When Al2Cu3Nb [P6_3/mmc, #194] is calculated with DFT-PBEsol (remark: without LO-TO splitting), the highest optical phonon frequency at Γ is 342 1/cm.

We ran DFT (r2SCAN) on Al3Ga2P5 [Cm, #8] (uniaxially strained by -1.5% along [100]) and found that its a is 12.62 Å, its length of lattice vector b is 3.873 Å, its c-axis lattice parameter is 9.450 Å, its density is 3.084 g/cm³, its mean nearest-neighbor separation is 2.348 Å and its minimum first-shell distance around Al is 2.347 Å.

When AuIn3N4Sr4 [I4mm, #107] (ε_biax = +0.75% in the (001) plane) is calculated with MACE-MPA-0 (machine-learned potential), the cell volume per atom is 21 Å³ per atom.

We ran SevenNet-0+D3(BJ) (machine-learned potential) on ZrTiNi2Si2 [R3m] (remark: without LO-TO splitting) and found that its highest optical phonon frequency at Γ is 347 1/cm.

When C8H10Se4 [P2_1, #4] is calculated with HSE06+D3, the computed energy gap is 2.4 eV.

When Ir3PdSi4Sm2 [P-4m2, #115] is calculated with SevenNet-0 (machine-learned potential), the bulk modulus B is 159 GPa.

We ran hybrid DFT (HSE06) on AgAu7 [Fm-3m, #225] and found that its heat of formation is 0.0 eV atom⁻¹.

We ran r2SCAN+SOC on Mo5Ti2 [I4/mmm, #139] and found that its electronic density of states near the Fermi level (within about 0.2 eV) is 0.781 states/eV per atom.

We ran DFT-PBEsol on CoGdPb5 [P4/mmm, #123] (ε_biax = -1% in the (001) plane) and found that its cell volume per atom is 25 Å³ per atom.

When As2O8PbTi [C2/m, #12] (fixed BaTiAs2O8 cell) is calculated with WC, the computed lowest direct band-gap energy E_dir is 2.491 eV.

When BaCF [C2/m, #12] is calculated with N12, the computed energy gap is 3.5 eV.

We ran DFT-PBEsol on As4Ca2In2Sr [P-1, #2] (ordered, space group C2/m) and found that its cell volume per atom is 28 Å³ per atom.

We ran MACE-MPA-0 (machine-learned potential) on Hg3Zn5S6Se2 [P3m1] (-0.8% biaxial strain in the (0001) plane) and found that its E_strain is 0.864 meV/atom and its average in-plane stress (tensile positive) is -0.747 GPa.

When SrPbTeO6 [P312] (on the lattice of SrSnTeO6) is calculated with GW (G0W0 from LDA), the computed energy gap is 4.1 eV.

We ran DFT (r2SCAN) on Co4FeMn4Pt [P4mm, #99] and found that its heat of formation is -0.1 eV atom⁻¹.

When Mo4S10Zr [P-3m1, #164] is calculated with hybrid DFT (HSE06), the electronic density of states near the Fermi level (within about 0.4 eV) is 0.292 states/eV per atom.

When GeMgS3 [C2/c, #15] is calculated with DFT (r2SCAN), the average electron effective mass is 0.39 m_0.

We ran PBEsol+D3(BJ) on BaSiS3 [C2/m] (on the lattice of BaSiSe3) and found that its average electron effective mass is 0.73 m_0.

We ran DFT-PBEsol on FeO6Pb2Ta [Pmm2, #25] (remark: not the ground state) and found that its cell volume per atom is 13 Å³ per atom.

We ran DFT-PBEsol on ClNiO3Sr2 [P4/nmm, #129] and found that its net magnetic moment μ is 0.1 Bohr magnetons per atom.

We ran DFT (r2SCAN) on Cu2HgS2SeSiTe [P1, #1] (ε_biax = -3% in the (001) plane) and found that its E_strain is 9.641 meV/atom and its average in-plane stress (tensile positive) is -2.339 GPa.

When Mn2PdNi3 [P2/m] is calculated with DFT-PBEsol, the net magnetic moment μ is 1.5 Bohr magnetons per atom.

We ran DFT (r2SCAN) on Sc3ZnC [Cmcm] (on the lattice of Sc3ZnO) and found that its electronic density of states near the Fermi level (within about 0.2 eV) is 1.061 states/eV per atom.

When Fe11Si5 [Pm-3m, #221] is calculated with optB88-vdW, the net magnetic moment μ is 0.8 Bohr magnetons per atom.